First-principles data

When an O atom (in a molecule with no bond to the surface; bonded to H and O; accepting an H bond from O) of intact adsorbed H2O2 on hydroxylated (0001) surface of α-Al2O3 with a bridging OH density of 15.3 nm⁻² (areal coverage of 0.73 per square nanometer) is calculated with HSE06 ΔSCF on r2SCAN+rVV10 geometries (remark: not checked against measurements; less sure, as electrons probably drifted into a level that the hole pulls down), the O 1s XPS chemical shift vs. O bonded to both H and O in the free H2O2 molecule is -1.81 eV.
We ran HSE06 ΔSCF on an O atom (bonded to 1 O at 1.48 Å and 3 Hf at 2.18 to 2.66 Å; 5.3 Å from the defect's centre; 4.0 Å into the amorphous HfO2 from the interface) at an O vacancy with added 2 F (charge +2; 0.9 Å into the amorphous HfO2 from the interface) in a stack of non-crystalline HfO2 layer over a non-crystalline InGaZnO4 underlayer (remark: atoms' shifts narrowly missed their lab check; one small model of the interface; includes a wider rearrangement of the stack; atoms move off their sites) and found that its O 1s binding energy shift relative to the average inside the defect-free amorphous HfO2 is 2.69 eV.
When an O atom (bonded to 2 Si at 1.67 to 1.71 Å with an angle of 121°; 2.6 Å from the defect's centre; 0.9 Å into the amorphous SiO2 from the Si/SiO2 interface at the channel's upper face) at an O vacancy (charge 0; 2.2 Å into the amorphous SiO2 from the SiO2/HfO2 interface nearest the channel's upper face) in a stack of (110) silicon with HfO2 over an interlayer of SiO2 is calculated with HSE06 ΔSCF (remark: atoms' shifts narrowly missed their lab check; one small model of the interface), the ΔBE (O 1s, same atom, with defect minus without) is -0.64 eV.
When the O atom (of those within 4 Å) whose 1s level changes most at an O vacancy (charge +2) in a-Ga-Zn-O (cation ratio Ga:Zn = 1:2) is calculated with HSE06 ΔSCF on r2SCAN geometries (remark: not checked against measurements; a learned potential made the glass; without the cell's charged background, about 0.2 eV higher per unit of positive charge; most sites include a lasting rearrangement of the glass), the O 1s core-level shift (CLS) averaged over 31 sites and referenced to the mean O binding energy in the defect-free film is 0.35 eV, the shift in O 1s core-electron binding energy (ΔCEBE) from the O average of the film without defects, minimum of 31 sites is -1.02 eV, the O 1s BE shift vs. the defect-free film's O mean (highest of 31 sites) is 1.33 eV, the site-averaged oxygen 1s core-electron binding energy shift (ΔCEBE) for the 5 sites bonded to 2 gallium and 1 zinc atoms, relative to the oxygen mean in the defect-free film is 0.62 eV, the site-averaged oxygen 1s core-electron binding energy shift (ΔCEBE) for the 4 sites bonded to 2 gallium and 2 zinc atoms, relative to the oxygen mean in the defect-free film is 0.69 eV and the site-averaged oxygen 1s core-electron binding energy shift (ΔCEBE) for the 6 sites bonded to 1 gallium and 2 zinc atoms, relative to the oxygen mean in the defect-free film is 0.16 eV.
When the vacancy–magnesium complex (VO–MgTi) in tetragonal TiSrO3 (charge 0, on the O site with 2 Ti at 1.96 Å and 4 Sr at 2.76 Å, atom: O with 1 Ti at 1.86 Å, 1 Mg at 1.99 Å and 4 Sr at 2.67 to 2.89 Å, 2.0 Å from the defect) is calculated with HSE06 ΔSCF on r2SCAN geometries (remark: such values missed their lab check), the O 1s BE shift referenced to the same crystallographic site in the pristine host is -0.14 eV and the O 1s BE shift referenced to the mean over O sites in the pristine host is -0.15 eV.
When an O atom (neighbours Ga at 1.84 Å (which has 4 O), Zn at 1.98 Å (4 O), Ga at 2.01 Å (5 O), Zn at 2.16 Å (5 O)) in amorphous In-Ga-Zn-O (In:Ga:Zn = 1:3:2) (quenched sample no. 6, free of defects) is calculated with r2SCAN ΔSCF (remark: not checked against measurements; a learned potential made the glass), the O 1s core-level shift (CLS) from the mean O binding energy in the pristine film is 0.42 eV.
We ran PBEsol ΔSCF on HSE06 geometries on an O atom (bonded to 2 Si at 1.74 to 1.75 Å and 1 Al at 2.05 Å; 3.2 Å from the defect's centre; 0.1 Å into the amorphous Al2O3 from the interface) at an O vacancy (charge +2; 2.8 Å into the amorphous Al2O3 from the interface) in a stack of Al2O3-covered Si(001) (remark: atoms' shifts narrowly missed their lab check; one small model of the interface; includes a wider rearrangement of the stack; not converged with the cell's size) and found that its O 1s binding energy shift relative to the average inside the defect-free amorphous Al2O3 is 1.03 eV and its oxygen 1s chemical shift excluding final-state screening, referred to the average photoemission line inside the amorphous Al2O3 film without the defect is 1.98 eV.
We ran r2SCAN ΔSCF on an O atom (neighbours Zn at 1.90 Å (which has 4 O), In at 2.05 Å (5 O), In at 2.21 Å (4 O), In at 2.38 Å (6 O); 2.36 Å from the defect) at an O vacancy (charge 0; the missing O was bonded to 3 In; nearest metals In at 1.8 Å, In at 1.9 Å, In at 2.4 Å, Zn at 3.0 Å and In at 3.8 Å) in amorphous In-Zn oxide (In:Zn = 5:1) (remark: not checked against measurements; a learned potential made the glass) and found that its O 1s core-level shift (CLS) from the mean O binding energy in the pristine film is 0.46 eV.